DFT results

Task: estimate the PET-OMat-S (machine-learned potential) result for rhombohedral In2Ga2Al3N7 (R3m, no. 160).
Answer: shear modulus (Hill average) 90.91 GPa, Young's modulus (Hill average) 228.6 GPa, elastic constant C11 290.7 GPa, elastic constant C12 90.18 GPa, elastic constant C13 73.49 GPa and elastic constant C33 361.1 GPa

Q: What does GGA-PBEsol give for trigonal LaAg2InO4 (P-3m1, no. 164)?
A: The bulk modulus is 105 GPa.

Q: What does GGA-PBEsol give for tetragonal TiPd3 (I4/mmm, no. 139) (remark: doubtful: it relaxed to a cell whose proportions differ from the given one's by over 8%)?
A: The density of states within about 0.4 eV of the Fermi level is 0.650 states/eV per atom.

Q: What does r2SCAN meta-GGA give for trigonal Zr2Te (P-3m1, no. 164)?
A: The lowest optical phonon at the zone centre (negative if imaginary) is 134.0 cm⁻¹.

Task: estimate the r2SCAN meta-GGA result for orthorhombic ScHf2N2 (Immm, no. 71).
Answer: theoretical band gap 0.0 eV

Task: estimate the PET-MAD-S 1.6 (machine-learned potential) result for CaHe2TiF6 (Fm-3m).
Answer: lowest optical phonon at the zone centre (negative if imaginary) 64.83 cm⁻¹

Task: estimate the HSE06 hybrid DFT result for orthorhombic Sc5Ga3N8 (Pmmm, no. 47).
Answer: theoretical smallest direct gap 1.798 eV

Q: What does GGA-PBEsol give for monoclinic In2Ga2SbAs3 (Cm, no. 8)?
A: The bulk modulus is 57 GPa.

Task: estimate the r2SCAN meta-GGA result for orthorhombic La2CuGa (Pmm2, no. 25).
Answer: density of states within about 0.2 eV of the Fermi level 0.727 states/eV per atom, mean Fermi velocity 2.993 10⁵ m/s, Drude plasma energy (mean over directions) 2.964 eV and resistivity times mean free path, ρλ (mean over directions) 21.27 10⁻¹⁶ Ω m²

Task: estimate the WC result for hexagonal ScPdGa (P-6m2, no. 187).
Answer: density of states within about 0.2 eV of the Fermi level 0.578 states/eV per atom and mean Fermi velocity 4.460 10⁵ m/s

Q: What does CHGNet 0.3.0+D3(BJ) (machine-learned potential) give for monoclinic MgBe2SeS2 (Cc, no. 9) (+1.2% uniaxial strain along [001])?
A: The volume is 17 Å³/atom.

Q: What does r²SCAN+D3(BJ) give for rhombohedral BiInSb2Te6 (R3m, no. 160)?
A: The volume is 33 Å³/atom.